DFT results

formula  space group  case  method  remark  result  lab value
YPd₄Ag  No. 216  -  DFT-r2SCAN  -  total EPC strength λ 0.470; electronic mean free path ℓ at 300 K 4.505 nm  -
MgZrAuAg  No. 216  -  DFT-r2SCAN  -  total EPC strength λ 0.367; electronic mean free path ℓ at 300 K 6.890 nm  -
W₃Ti  No. 25  -  DFT-r2SCAN  -  total EPC strength λ 0.591; electronic mean free path ℓ at 300 K 2.686 nm  -
TaAg₂In  No. 216  -  DFT-r2SCAN  doubtful: two programs disagree under PBEsol  total EPC strength λ 0.389  -
Pt₂PdSn  No. 47  on the lattice of Pt2PdAl  DFT-r2SCAN  -  total EPC strength λ 0.127; electronic mean free path ℓ at 300 K 17.08 nm  -
LaYAuGe  No. 38  on the lattice of LaYRhGe  DFT-PBEsol  -  total EPC strength λ 0.651; electronic mean free path ℓ at 300 K 2.612 nm  -
Ta₅Pt₃  No. 65  -  DFT-r2SCAN  -  total EPC strength λ 0.742; electronic mean free path ℓ at 300 K 3.191 nm  -
YTiB4  Pmma  2 + 2 superlattice  DFT-PBEsol  -  total EPC strength λ 0.312; electronic mean free path ℓ at 300 K 10.06 nm  -
WCuAl  Imma  on the lattice of TaCuAl  DFT-r2SCAN  -  total EPC strength λ 0.346; electronic mean free path ℓ at 300 K 6.178 nm  -
MgScAg₂  No. 225  -  DFT-r2SCAN  -  total EPC strength λ 0.334; electronic mean free path ℓ at 300 K 7.828 nm  -
L21 ScNi₂Sn  -  -  DFT-r2SCAN  -  total EPC strength λ 0.507; electronic mean free path ℓ at 300 K 3.357 nm  -
PtCd₃  No. 47  -  DFT-PBEsol  -  total EPC strength λ 0.328; electronic mean free path ℓ at 300 K 15.48 nm  -
WC-type NbN  P-6m2  +1.5% shear strain between [11-20] and [1-100]  DFT-PBEsol  doubtful  total EPC strength λ 0.101; electronic mean free path ℓ at 300 K 20.86 nm  unstrained NbN (phase not stated): electron–phonon coupling constant = 0.95 (femtosecond pump-probe reflectivity)
Ti₃Zn  No. 223  -  DFT-r2SCAN  -  total EPC strength λ 0.558; electronic mean free path ℓ at 300 K 3.067 nm  -
CaZn₂Ge₂  No. 12  on the lattice of SrZn2Ge2  DFT-PBEsol  doubtful  total EPC strength λ 0.273; electronic mean free path ℓ at 300 K 11.55 nm  -
Y₂PtAg  No. 38  -  DFT-r2SCAN  -  total EPC strength λ 0.280; electronic mean free path ℓ at 300 K 8.545 nm  -